Simulation summary

The (010) face of PtPdIn (space group C2/m) (8.2 Å thick film) was studied in DFT (PBEsol), where its average DOS within approximately ±0.2 eV of the Fermi level equals 0.472 states/eV per atom.

A sheet of HfTe2 (space group R-3m) (1 layer) was studied in MS2, where its average DOS within approximately ±0.2 eV of the Fermi level equals 0.266 states/eV per atom.

The (010) face of In₄HgTe₃ (space group P2/c) (8.7 Å thick film) was studied in r2SCAN meta-GGA, where its average DOS within approximately ±0.2 eV of the Fermi level equals 0.333 states/eV per atom.

The (112̄0) face of RhTeS₂ (space group R3̄m) (3.5 Å thick film) was studied in GAM (remark: doubtful), where its average DOS within approximately ±0.2 eV of the Fermi level equals 0.601 states/eV per atom.

Within r2SCAN meta-GGA, a (112̄0)-oriented film of In₂AuCoSb₂ (~9 Å thick, indexed on the ordered crystal's axes) is found to have an average DOS within approximately ±0.2 eV of the Fermi level of 0.539 states/eV per atom.

Within PBEsol+SOC, the (100) face of CeCuOTe (space group P4/nmm) (8.1 Å thick film) is found to have an average DOS within approximately ±0.2 eV of the Fermi level of 1.748 states/eV per atom, a highest spin magnetic moment among all atomic sites of 0.843 Bohr magnetons and a magnitude of the largest atomic orbital magnetic moment of 1.063 Bohr magnetons.

Fe₂Ni₇ (space group P3̄1m) was studied in r²SCAN+rVV10, where its average DOS within approximately ±0.2 eV of the Fermi level equals 0.834 states/eV per atom, its DOS spin polarization near E_F equals -65.17 % and its highest spin magnetic moment among all atomic sites equals 3.011 Bohr magnetons.

The (001) face of MnPd₁₀ (space group C2/m) (11.8 Å thick film) was studied in vdW-DF2, where its average DOS within approximately ±0.2 eV of the Fermi level equals 1.667 states/eV per atom, its DOS spin polarization near E_F equals 2.70 % and its highest spin magnetic moment among all atomic sites equals 3.788 Bohr magnetons.

Hf₂ZrNbN₃ (space group R3m) was studied in DFT-LDA, where its average DOS within approximately ±0.2 eV of the Fermi level equals 0.482 states/eV per atom.

The (010) face of TaVGe (space group Pnma) (6.8 Å thick film) was studied in HSE06 hybrid DFT, where its average DOS within approximately ±0.2 eV of the Fermi level equals 0.433 states/eV per atom.

Within r2SCAN meta-GGA, the (100) face of Hf₄NiGe (space group I422) (9.7 Å thick film) is found to have an average DOS within approximately ±0.2 eV of the Fermi level of 1.051 states/eV per atom.

The (001) face of CaMn₄Ge₆ (space group I4̄2m) (13.1 Å thick film) was studied in HSEsol, where its average DOS within approximately ±0.2 eV of the Fermi level equals 0.408 states/eV per atom, its DOS spin polarization near E_F equals -33.20 % and its highest spin magnetic moment among all atomic sites equals 3.435 Bohr magnetons.

Within HSE06 hybrid DFT, the (110) face of Pd₃AuZn₄ (space group P4/mmm) (8.2 Å thick film) (remark: doubtful) is found to have an average DOS within approximately ±0.2 eV of the Fermi level of 0.360 states/eV per atom.

Within HSE06 hybrid DFT, the (110) face of ordered IrIn₀.₅Ga₀.₅ (space group P4/mmm) (12.6 Å thick film) is found to have an average DOS within approximately ±0.2 eV of the Fermi level of 0.402 states/eV per atom.

ScAg4 (space group I4/m) was studied in HSE03, where its average DOS within approximately ±0.2 eV of the Fermi level equals 0.315 states/eV per atom.

The (101̄0) face of Zr₆ZnSb₂ (space group P6̄2m) (13.2 Å thick film) was studied in DFT (PBEsol), where its average DOS within approximately ±0.2 eV of the Fermi level equals 1.005 states/eV per atom.

NbRu₅Si₄ (space group P4/mmm) was studied in TM (remark: doubtful), where its average DOS within approximately ±0.2 eV of the Fermi level equals 0.361 states/eV per atom.

Within HSEsol, the (001) face of Pd₅S₂ (space group C2/c) (5.3 Å thick film) is found to have an average DOS within approximately ±0.2 eV of the Fermi level of 0.396 states/eV per atom.

The (112̄0) face of TaTiSi₂ (space group R3̄m) (7.1 Å thick film) was studied in BLYP, where its average DOS within approximately ±0.2 eV of the Fermi level equals 0.782 states/eV per atom.

Within r²SCAN+rVV10, the (110) surface of Ti4WRu3 (space group P4/mmm) (10.8 Å film) is found to have an average DOS within approximately ±0.2 eV of the Fermi level of 0.839 states/eV per atom.

The (100) surface of SrIn5 (space group Cmmm) (4.7 Å film) was studied in WC (remark: doubtful), where its average DOS within approximately ±0.2 eV of the Fermi level equals 0.651 states/eV per atom.

RuRh₂Pt₆ (space group C2/m) was studied in r²SCAN-L, where its average DOS within approximately ±0.2 eV of the Fermi level equals 1.695 states/eV per atom.

Au₄Cu₄Ge (space group I4/mmm) was studied in r²SCAN+SOC, where its average DOS within approximately ±0.2 eV of the Fermi level equals 0.296 states/eV per atom.

The (001) face of Y₃Zn₂Si₄ (space group C2/m) (15.7 Å thick film) was studied in DFT (PBEsol), where its average DOS within approximately ±0.2 eV of the Fermi level equals 0.361 states/eV per atom.

The (10-10) surface of Mg6AuBi2 (space group P-62m) (19.8 Å film) was studied in HISS, where its average DOS within approximately ±0.2 eV of the Fermi level equals 0.115 states/eV per atom.

Within HSE06 hybrid DFT, the (110) face of Ti₆N₅ (space group C2/m) (4.3 Å thick film) is found to have an average DOS within approximately ±0.2 eV of the Fermi level of 0.581 states/eV per atom.

The (110) face of CuSnSb₂ (space group I4̄2d) (4.3 Å thick film) was studied in r2SCAN meta-GGA (remark: doubtful), where its average DOS within approximately ±0.2 eV of the Fermi level equals 0.661 states/eV per atom.

A (101̄0)-oriented film of Mg₆MnGa₂ (slab thickness of about 14 Å, indexed in the ordered cell, Ga atoms nearest the surface replaced with Al) was studied in DFT (PBEsol), where its average DOS within approximately ±0.2 eV of the Fermi level equals 0.651 states/eV per atom, its DOS spin polarization near E_F equals -38.58 % and its highest spin magnetic moment among all atomic sites equals 3.422 Bohr magnetons.

A (0001) film of Ta2Nb5 (about 13 Å thick ({111} on the underlying cubic axes)) was studied in DFT (PBEsol), where its average DOS within approximately ±0.2 eV of the Fermi level equals 1.213 states/eV per atom.

The (100) face of SrCoRuGe₂ (space group I4̄m2) (6.2 Å thick film) was studied in r2SCAN meta-GGA, where its average DOS within approximately ±0.2 eV of the Fermi level equals 0.675 states/eV per atom.

Within HSE06 hybrid DFT, a (10-11) film of V7Co6 (about 8 Å thick) (remark: doubtful: a missing or small moment may come from starting with too little spin, or none) is found to have an average DOS within approximately ±0.2 eV of the Fermi level of 0.816 states/eV per atom.

Within DFT (PBEsol), the (101̄0) face of Sc₃PtZn₃Si₂ (space group P6̄2m) (11.3 Å thick film) is found to have an average DOS within approximately ±0.2 eV of the Fermi level of 0.448 states/eV per atom.